Computed values

| Compound | Functional | Remark | Result |
|---|---|---|---|
| SiBr2I* → SiBr2* + I* on the Si-terminated TaSi2(10-12) surface | rev-vdW-DF2 | - | Si-I distance in the transition state (breaking bond) 3.28 Å; magnitude of the transition state's imaginary frequency (rigid slab) 48 cm-1; net Bader charge on the adsorbate in the transition state -0.54 e; zero-point correction to the forward barrier -0.01 eV |
| I loss from adsorbed SiIN(C(CH3)(NCH(CH3)2))(CH(CH3)2) to give SiN(C(CH3)(NCH(CH3)2))(CH(CH3)2)* and I* on the Si termination of NiSi2(111) | rev-vdW-DF2 | - | Si-I distance in the transition state (breaking bond) 2.79 Å; magnitude of the transition state's imaginary frequency (rigid slab) 29 cm-1; net Bader charge on the adsorbate in the transition state -0.40 e; zero-point correction to the forward barrier -0.02 eV |
| SiBrI2* → SiBrI* + I* on the Si-terminated NbSi2(10-12) surface | rev-vdW-DF2 | - | Si-I distance in the transition state (breaking bond) 3.27 Å; magnitude of the transition state's imaginary frequency (rigid slab) 45 cm-1; net Bader charge on the adsorbate in the transition state -0.52 e; zero-point correction to the forward barrier -0.01 eV |
| SiI3CH2CHCH2* dissociation to SiI2CH2CHCH2* + I* on Si-terminated PtSi(011) (cell axes ordered b < a < c) | rev-vdW-DF2 | the barrier may be too low, as DFT didn't follow the whole path | Si-I distance in the transition state (breaking bond) 3.07 Å; magnitude of the transition state's imaginary frequency (rigid slab) 15 cm-1; net Bader charge on the adsorbate in the transition state -1.42 e; zero-point correction to the forward barrier -0.02 eV |
| I abstraction from adsorbed cyclo[CH(SiI2)CHCHCHCH] giving adsorbed cyclo[CH(SiI)CHCHCHCH] and adsorbed I on Ni-terminated δ-Ni2Si(100) (b < a < c setting) | rev-vdW-DF2 | - | Si-I distance in the transition state (breaking bond) 3.39 Å; magnitude of the transition state's imaginary frequency (rigid slab) 21 cm-1; net Bader charge on the adsorbate in the transition state -0.30 e; zero-point correction to the forward barrier -0.01 eV |
| the reaction SiI3N(C(CH3)(NCH(CH3)2))(CH(CH3)2)* → SiI2N(C(CH3)(NCH(CH3)2))(CH(CH3)2)* + I* on Si-terminated CoSi2(111) | rev-vdW-DF2 | - | Si-I distance in the transition state (breaking bond) 2.98 Å; magnitude of the transition state's imaginary frequency (rigid slab) 38 cm-1; net Bader charge on the adsorbate in the transition state -0.15 e; zero-point correction to the forward barrier -0.03 eV |
| *SiHI3 → *SiHI2 + *I on the Ni/Si-terminated NiSi(111) facet | rev-vdW-DF2 | the saddle is mainly another motion than the bond's breaking; further bonds break past the saddle | Si-I distance in the transition state (breaking bond) 2.60 Å; magnitude of the transition state's imaginary frequency (rigid slab) 87 cm-1; net Bader charge on the adsorbate in the transition state -0.10 e; zero-point correction to the forward barrier -0.01 eV |
| SiF3I* dissociation to SiF3* + I* on Si-terminated IrSi(011) (cell axes ordered b < a < c) | rev-vdW-DF2 | - | Si-I distance in the transition state (breaking bond) 2.57 Å; magnitude of the transition state's imaginary frequency (rigid slab) 83 cm-1; net Bader charge on the adsorbate in the transition state -0.11 e; zero-point correction to the forward barrier -0.02 eV |
| SiHI2* → SiHI* + I* on the Si-terminated Mo3Si(110) surface | rev-vdW-DF2 | - | Si-I distance in the transition state (breaking bond) 3.30 Å; magnitude of the transition state's imaginary frequency (rigid slab) 99 cm-1; net Bader charge on the adsorbate in the transition state -0.41 e; zero-point correction to the forward barrier -0.02 eV |
| the reaction SiI* → I* + Si* on Si-terminated tetragonal MoSi2(112) | rev-vdW-DF2 | - | Si-I distance in the transition state (breaking bond) 2.60 Å; magnitude of the transition state's imaginary frequency (rigid slab) 27 cm-1; net Bader charge on the adsorbate in the transition state -0.15 e; zero-point correction to the forward barrier 0.00 eV |
| the reaction SiI* + H* → HI* + Si* on Si-terminated Mo5Si3(110) | rev-vdW-DF2 | - | Si-I distance in the transition state (breaking bond) 3.42 Å; I-H distance in the transition state (forming bond) 1.77 Å; magnitude of the transition state's imaginary frequency (rigid slab) 59 cm-1; net Bader charge on the adsorbate in the transition state -0.12 e; zero-point correction to the forward barrier -0.09 eV |
| SiI* dissociation to I* and Si* on the Mo(321) surface | rev-vdW-DF2 | the saddle is mainly another motion than the bond's breaking | Si-I distance in the transition state (breaking bond) 2.54 Å; magnitude of the transition state's imaginary frequency (rigid slab) 26 cm-1; net Bader charge on the adsorbate in the transition state -0.45 e; zero-point correction to the forward barrier -0.01 eV |
| dissociation of adsorbed SiH2I into SiH2* and I* on Si-terminated C54 TiSi2(111) | rev-vdW-DF2 | - | Si-I distance in the transition state (breaking bond) 3.29 Å; magnitude of the transition state's imaginary frequency (rigid slab) 27 cm-1; net Bader charge on the adsorbate in the transition state -0.44 e; zero-point correction to the forward barrier -0.01 eV |
| I loss from SiI2CH3* to give SiICH3* and I* on the Si-terminated (210) facet of TiSi (axis convention b < c < a) | rev-vdW-DF2 | - | Si-I distance in the transition state (breaking bond) 3.19 Å; magnitude of the transition state's imaginary frequency (rigid slab) 85 cm-1; net Bader charge on the adsorbate in the transition state -0.68 e; zero-point correction to the forward barrier -0.01 eV |
| SiFI2* → SiFI* + I* step on ruthenium/silicon-terminated CsCl-type RuSi(110) | rev-vdW-DF2 | - | Si-I distance in the transition state (breaking bond) 3.60 Å; magnitude of the transition state's imaginary frequency (rigid slab) 44 cm-1; net Bader charge on the adsorbate in the transition state 0.02 e; zero-point correction to the forward barrier -0.01 eV |
| bond cleavage in adsorbed SiI3OC(CH3)(CHC(CH3)(O)) yielding the adsorbates SiI2OC(CH3)(CHC(CH3)(O)) and I on the Si-terminated (011) facet of the MnP-type phase of RhSi (cell edges b < a < c) | rev-vdW-DF2 | - | Si-I distance in the transition state (breaking bond) 3.41 Å; magnitude of the transition state's imaginary frequency (rigid slab) 26 cm-1; net Bader charge on the adsorbate in the transition state -1.85 e; zero-point correction to the forward barrier -0.03 eV |
| the reaction SiH3I* → SiH3* + I* on Co/Si-terminated CoSi(100) | rev-vdW-DF2 | it probably has a faster way to split | Si-I distance in the transition state (breaking bond) 3.18 Å; magnitude of the transition state's imaginary frequency (rigid slab) 25 cm-1; net Bader charge on the adsorbate in the transition state -0.22 e; zero-point correction to the forward barrier -0.01 eV |
| loss of one I atom from adsorbed SiF3I to the surface, forming SiF3* and I*, on Si-terminated WSi2(112) in the tetragonal phase | rev-vdW-DF2 | - | Si-I distance in the transition state (breaking bond) 2.54 Å; magnitude of the transition state's imaginary frequency (rigid slab) 69 cm-1; net Bader charge on the adsorbate in the transition state -0.25 e; zero-point correction to the forward barrier -0.02 eV |